perovskite YScO3
functional: HSE06, on the structure from r2SCAN
high-frequency dielectric constant (HSE06): 4.07

orthorhombic Sr2La2O5 in Cmce, No. 64
functional: HSE06, on the structure from r2SCAN+rVV10
high-frequency dielectric constant (HSE06): 4.01

monoclinic CuTaO3 in C2/m, No. 12
functional: HSE06, on the structure from r2SCANh
high-frequency dielectric constant (HSE06): 4.25

orthorhombic LiInS2
functional: HSE06, on the structure from r2SCAN
high-frequency dielectric constant (HSE06): 4.46

BiCd2O2(AsO4) in Cmc21
functional: HSE06, on the structure from r2SCAN
high-frequency dielectric constant (HSE06): 3.90

tetragonal AgAlGeTe4 in I-4, No. 82
functional: HSE06, on the structure from r2SCAN+rVV10
high-frequency dielectric constant (HSE06): 9.16

monoclinic SrCa3Hf4O12 in Pm, No. 6
functional: HSE06, on the structure from r2SCAN
high-frequency dielectric constant (HSE06): 3.86

calcium-ferrite-type CaGa2O4 in Pnma
functional: HSE06, on the structure from r2SCAN
high-frequency dielectric constant (HSE06): 3.80